DFT results

r2SCAN meta-GGA run on Ti3Ni4Bi4 (I-42m) finished: average electron effective mass = 1.34 m₀
rev-vdW-DF2 run on triclinic In4SeS3 (P1) finished: average electron effective mass = 0.27 m₀
r2SCAN meta-GGA run on CsHgBrI2 (P21/m) finished: average electron effective mass = 0.57 m₀
EV93 run on monoclinic Ag2SiTe3 (P21/c) finished: average electron effective mass = 0.56 m₀
r2SCAN meta-GGA run on monoclinic La5NO2Se2S2 (C2/m) finished: average electron effective mass = 1.32 m₀
DFT-LDA run on monoclinic Bi5SbS4Te5 (Cm) (remark: doubtful) finished: average electron effective mass = 0.15 m₀
DFT (PBEsol) run on tetragonal Ag4TiTe4 (I-42m) finished: average electron effective mass = 0.99 m₀
GLLB-SC run on ZrSn3S7Se (Pm) finished: average electron effective mass = 0.54 m₀
mBJ run on monoclinic MgAg2GeSe4 (C2) finished: average electron effective mass = 0.23 m₀
HSE06+D3(BJ) run on triclinic InSb3S2Te4 (P1), nanosheet, 1 layer finished: average electron effective mass = 0.49 m₀
HSE06 hybrid DFT run on Sr5SnSe6 (C2/m) (remark: doubtful) finished: average electron effective mass = 0.40 m₀
r2SCAN meta-GGA run on MgBeSn2As4 (I-4) (remark: doubtful) finished: average electron effective mass = 0.09 m₀
DFT-LDA run on tetragonal Sr2Ca2SbBiO (I4mm) finished: average electron effective mass = 0.17 m₀
r²SCAN+rVV10 run on half-Heusler TiNiGe (F-43m) finished: average electron effective mass = 0.93 m₀
r2SCAN meta-GGA run on monoclinic Al2Se5 (C2/m) finished: average electron effective mass = 0.30 m₀
r2SCAN meta-GGA run on tetragonal Ba4SbBiO (I4mm) finished: average electron effective mass = 0.23 m₀